Calculated properties

* In3GaPAs3 in Cm, (010) surface, 4.2 Å film: HSEsol electron affinity 3.42 eV
* Ag₂WSe₄, vanadium incorporated on the W sublattice in a sheet, 1/4 substitution: DFT (PBEsol) work function Φ 5.38 eV
* Te2As2Se in R-3m: LAK calculated minimum direct energy gap 0.690 eV
* KNa₂P (1 1 0) surface in Fm3̄m, 5.1 Å slab: HSE12s calculated bandgap 0.51 eV
* LaIr4Ge6 in I-42m, (001) surface, 8.9 Å film: r2SCAN meta-GGA DOS within ~0.2 eV of EF 0.401 states/eV per atom
* TiV₃C₂P₂ in P3m1, neutral N interstitial, supercell size: 32 atoms: DFT (PBEsol) DOS within ~0.4 eV of EF 0.436 states/eV per atom
* Zr₄ZnO₂ in P2₁/m, neutral interstitial Zn, 28-site supercell, all Δμ = 0 relative to the elemental phases: DFT-LDA (remark: doubtful: it includes the strain energy of another functional's geometry) defect formation energy 2.86 eV
* Fe₆Ge₂P in P6̄2m: HSE06 hybrid DFT DOS within ~0.2 eV of EF 0.264 states/eV per atom, spin polarization near EF 0.47 %, largest on-site spin moment 2.988 μB
* V4SnC2Se in P-6m2, Si substituting for C, 1 in 8: DFT (PBEsol) DOS within ~0.4 eV of EF 0.719 states/eV per atom
* GaCl in C2/m, sheet, 4 layers: PET-OMAD-S+D3(BJ) (machine-learned potential) cleaving energy 0.29 J/m2
* Ru2CoNiGe4 in Cm, (010) surface, 3.7 Å film: HSE06 hybrid DFT work function Φ 4.87 eV
* FrKI₂ (101̄0) surface in R3̄m, 9.0 Å slab: r2SCAN meta-GGA electron affinity 2.17 eV